Computed values

| Compound | Space group | System | Method | Remark | Engineering tensile strain at the peak stress [%] |
|---|---|---|---|---|---|
| NiSi (nickel monosilicide) | Pnma | MnP-type phase, cell edges b < a < c, stretched along [001] with zero transverse and shear stresses | r²SCAN | not checked against measurements; the functionals may not fail in the same way; not well converged with the k-mesh, so an early peak may not be real | 14 |
| NiAl (nickel monoaluminide) | Pm3̄m | [211] tensile deformation with full transverse and shear relaxation | RPBE | not checked against measurements | 20 |
| SiC | P63mc | 4H polytype, in tension along [10-10], other stresses relaxed | RPBE | not checked against measurements | 17.5 |
| TaN (tantalum(III) nitride) | P6̄m2 | structure type WC, tensile axis ∥ [0001], other σ_ij = 0 | GGA-PBEsol | not checked against measurements; in r2SCAN an instability sets in before the peak | 32.5 |